gaseous Fe(dmbd)(CO)3⁺, doublet, cation of: tricarbonyl(2,3-dimethylbutadiene)iron
functional: ωB97X-D3(BJ)
q_Hirshfeld(Fe): 0.08 e
Hirshfeld charge on the 2,3-dimethylbutadiene ligand: 0.53 e
algebraically smallest Hirshfeld charge of an individual carbon monoxide ligand: 0.12 e
Hirshfeld charge of the most positive CO ligand: 0.14 e
Fe Hirshfeld spin population: 0.87
Hirshfeld spin population on the 2,3-dimethylbutadiene ligand: 0.09